Q: What does ωB97X-D3(BJ) give for the reactant-side complex (gas-phase ligand exchange, CuI + Al(CH3)2Cl → CuCl + Al(CH3)2I) (calculated as a singlet)?
A: The r_Al–I (bond formed during the reaction) is 2.75 Å and the bond order (Mayer) of the Al–I bond formed on going from reactants to products is 0.51.